Ta₂W₄CN₅ (#156); optB88-vdW; near-Fermi-level density of states (DOS, window half-width ≈ 0.4 eV): 0.344 states/eV per atom
Ta₂V₃Rh (#194), Ti substituting for Ta, 1 of 12 replaced; r2SCAN+SOC; near-Fermi-level density of states (DOS, window half-width ≈ 0.4 eV): 0.898 states/eV per atom
HfRhAs (#62), neutral B interstitial defect, cell size N_atoms = 24; r2SCAN meta-GGA; near-Fermi-level density of states (DOS, window half-width ≈ 0.4 eV): 0.346 states/eV per atom
CaPtGa5 (P4/mmm); SCAN+rVV10; near-Fermi-level density of states (DOS, window half-width ≈ 0.4 eV): 0.279 states/eV per atom
ScCuGe (#189), In substituting for Ge (next to 6 Cu and 3 Sc), doped with 11.1% indium; vdW-DF3-opt2; near-Fermi-level density of states (DOS, window half-width ≈ 0.4 eV): 0.296 states/eV per atom
CrCo₂Ga (#225); BEEF-vdW; near-Fermi-level density of states (DOS, window half-width ≈ 0.4 eV): 1.032 states/eV per atom; near-EF spin polarization: 76.06 %; largest single-site spin moment (m_max): 1.614 μB
Ta₂Rh₃Ni₃ (#47), neutral Ni antisite on the Rh site (site 1 of 3), cell size N_atoms = 32; DFT (PBEsol); near-Fermi-level density of states (DOS, window half-width ≈ 0.4 eV): 0.498 states/eV per atom
Lu₅Sn₃O (#69); r2SCAN meta-GGA; near-Fermi-level density of states (DOS, window half-width ≈ 0.4 eV): 0.537 states/eV per atom
La₂AsSb (#166), Sn substituting for Sb, 1 of 7 replaced; OFR2; near-Fermi-level density of states (DOS, window half-width ≈ 0.4 eV): 0.329 states/eV per atom
Sc₇Si₂Te₂ (#44), P substituting for Te (7-fold site), 1 of 6 replaced; rev-vdW-DF2; near-Fermi-level density of states (DOS, window half-width ≈ 0.4 eV): 1.021 states/eV per atom
In₂Al (#70), neutral Al self-interstitial, cell size N_atoms = 36; MS-PBEl; near-Fermi-level density of states (DOS, window half-width ≈ 0.4 eV): 0.423 states/eV per atom
Ti₂CoCu (#99), neutral Ti monovacancy (site 3 of 6), cell size N_atoms = 48; GAM; near-Fermi-level density of states (DOS, window half-width ≈ 0.4 eV): 1.000 states/eV per atom; near-EF spin polarization: -13.79 %; total magnetization of the cell: 9.662 μB; largest single-site spin moment (m_max): 1.318 μB
Mo₃ReS₅Se₃ (#8), neutral S monovacancy (site 5 of 5), cell size N_atoms = 24; vdW-DF2; near-Fermi-level density of states (DOS, window half-width ≈ 0.4 eV): 0.390 states/eV per atom
GeSi3C (Cm), neutral C vacancy (next to 1 Ge and 3 Si), 40-atom cell; r2SCAN+SOC; near-Fermi-level density of states (DOS, window half-width ≈ 0.4 eV): 0.137 states/eV per atom
Fe₄NiGa₂ (#166); HSE06 hybrid DFT; near-Fermi-level density of states (DOS, window half-width ≈ 0.4 eV): 0.430 states/eV per atom; near-EF spin polarization: -46.41 %; largest single-site spin moment (m_max): 2.962 μB
Sr₃Sn₄Sb (#140); SCAN+rVV10; near-Fermi-level density of states (DOS, window half-width ≈ 0.4 eV): 0.470 states/eV per atom
TiAs (P213); HSE06 hybrid DFT; near-Fermi-level density of states (DOS, window half-width ≈ 0.4 eV): 0.365 states/eV per atom
Hf5MoCu2 (Fmmm); DFT-LDA; near-Fermi-level density of states (DOS, window half-width ≈ 0.4 eV): 0.997 states/eV per atom
Sc₃In₅ (#65), Ga substituting for In (site 3 of 3), 1 of 20 replaced; HSE12s; near-Fermi-level density of states (DOS, window half-width ≈ 0.4 eV): 0.472 states/eV per atom
Pd₂Bi (#36); HSE06 hybrid DFT; near-Fermi-level density of states (DOS, window half-width ≈ 0.4 eV): 0.273 states/eV per atom
YPtAu₂ (#119); r2SCAN meta-GGA; near-Fermi-level density of states (DOS, window half-width ≈ 0.4 eV): 0.325 states/eV per atom
B2 iron monosilicide, Ga substituting for Si, 1 of 16 replaced; DFT-LDA; near-Fermi-level density of states (DOS, window half-width ≈ 0.4 eV): 0.302 states/eV per atom
SrAgZnSi₂ (#119), Al substituting for Zn, 1 of 5 replaced; DFT (PBEsol); near-Fermi-level density of states (DOS, window half-width ≈ 0.4 eV): 0.215 states/eV per atom
Sc₃RuPd₂ (#123), neutral Ru monovacancy, cell size N_atoms = 24; MS0; near-Fermi-level density of states (DOS, window half-width ≈ 0.4 eV): 0.528 states/eV per atom
TiNbMo5 (Fmm2), Cr substituting for Mo (site 4 of 5), 10% Cr; r2SCAN+rVV10; near-Fermi-level density of states (DOS, window half-width ≈ 0.4 eV): 0.784 states/eV per atom
B19 TiPt (#51), Zr substituting for Ti, doped with 25% zirconium; HSE06 hybrid DFT; near-Fermi-level density of states (DOS, window half-width ≈ 0.4 eV): 0.588 states/eV per atom
Mg₃AuN (#221); MS-B86bl; near-Fermi-level density of states (DOS, window half-width ≈ 0.4 eV): 0.304 states/eV per atom
MgRh₄NiIn₂ (#123), neutral Ni monovacancy, cell size N_atoms = 32; r2SCAN meta-GGA; near-Fermi-level density of states (DOS, window half-width ≈ 0.4 eV): 0.539 states/eV per atom; near-EF spin polarization: -22.40 %; total magnetization of the cell: 6.668 μB; largest single-site spin moment (m_max): 1.168 μB
MnFe₁₄Ge (#65); SOGGA; near-Fermi-level density of states (DOS, window half-width ≈ 0.4 eV): 1.011 states/eV per atom; near-EF spin polarization: 11.44 %; largest single-site spin moment (m_max): 2.375 μB
Sr₂Pt₆BSb (#166); r2SCAN+SOC; near-Fermi-level density of states (DOS, window half-width ≈ 0.4 eV): 0.316 states/eV per atom
La₃Ag₃Zn₈ (#12), neutral Ag monovacancy (next to 4 Ag and 4 Zn), cell size N_atoms = 28; HSE06 hybrid DFT; near-Fermi-level density of states (DOS, window half-width ≈ 0.4 eV): 0.484 states/eV per atom
CaIr₂Al₉ (#191), Cu substituting for Ir, doped with 25% copper; r2SCAN+D3(BJ)-ATM; near-Fermi-level density of states (DOS, window half-width ≈ 0.4 eV): 0.242 states/eV per atom